At the DFT-r2SCAN level, a Na interstitial in α-quartz SiO₂ [P3₂21] (in its lowest form at each charge) (remark: not checked against measurements) shows a lowest of the three principal elastic dipole components, charge +1, Fermi level pinned to the VBM (positive = lattice dilation) of 0.8 eV, an intermediate principal double-force moment of the defect (elastic dipole, positive = expansive), charge +1, Fermi level at the top of the valence band of 1.0 eV and a maximum eigenvalue of the elastic dipole tensor P_ij for q = +1 and E_F = E_VBM (positive = expansive) of 8.1 eV. At the transition-state theory on r2SCAN+rVV10 level, the reaction Hf(NMe2)4 → Hf(NMe2)3* + NMe2* (Hf(NMe2)4 = tetrakis(dimethylamido)hafnium) at a full inhibitor layer of ethanethiol (bound by EtSH → C2H5S* + ½ H2; 6.3 per nm²) on bare Ru(0001) (1.57 nm² cell, gas at 10 Pa) (remark: not checked against measurements; a structure isn't fully relaxed; from a constrained structure, not a true saddle; with estimated vibrations) shows a log10 of the attempt frequency for reaction from the adsorbed state in s⁻¹ at 250 °C of 8.6 and a log10 of the first-order rate constant for reaction of the adsorbed species, in s⁻¹, at 250 °C of -36.2.